First-principles data

Task: estimate the DFT (LDA) result for the (010) surface of ScInGa2N4 in C2/m (6.3 Å film).
Answer: ionization potential 4.7 eV

Task: estimate the DFT-HSE06 result for Ba3MgGe2 in Ibam.
Answer: unit-cell parameter a 7.868 angstrom, lattice constant b 15.37 angstrom, c 7.046 angstrom, theoretical density 4.535 g/cc, nearest-neighbor distance averaged over all atoms 3.111 angstrom and shortest nearest-neighbor distance 2.923 angstrom

Q: What does DFT-r2SCAN give for a (10-10) slab of Ta2Ni3Al in P63/mmc, #194 (4.2 Å thick film)?
A: The WF is 4.1 eV.

Q: What does mBEEF give for As on the P site (site 2 of 2) in LiTiP2O7 in P21, #4 (substituted fraction x = 1/8)?
A: The M_tot per cell is 2 Bohr magnetons and the maximum atom-resolved spin moment is 0.955 Bohr magnetons.